| formula | space group | system | method | density of electronic states g(E) within roughly 0.4 eV on either side of the Fermi level [states/eV per atom] |
|---|---|---|---|---|
| BaPdNiGa | R3m | In_{Pd}, 1-in-8 replacement | DFT-LDA | 0.596 |